First-principles data

Task: estimate the r²SCAN result for amorphous Co74P18Zr8 (remark: a learned potential made the glass).
Answer: density 8.003 g/cm³, mean coordination 12.0, mean bond length 2.541 Å and formation energy -0.198 eV/atom

Q: What does r2SCAN+rVV10 give for amorphous Sn46Zn28Si26 oxide (remark: a learned potential made the glass)?
A: The density is 5.244 g/cm³, the Young's modulus is 99.4 GPa, the mean coordination of the cations is 4.97, the mean bond length is 1.956 Å and the formation energy is -2.04 eV/atom.